## La$_3$YO$_6$ (#8)
MACE-MPA-0+D3(BJ) (machine-learned potential) results
enthalpy of mixing ΔH$_{mix}$ from the C2/m end members Y$_2$O$_3$ and La$_2$O$_3$: 16.12 meV/atom

## LaYO3 (C2/m)
HSE06 results
remark: doubtful: the cell and its end members may not have kept one structure
enthalpy of mixing ΔH$_{mix}$ from the C2/m end members Y$_2$O$_3$ and La$_2$O$_3$: 27.06 meV/atom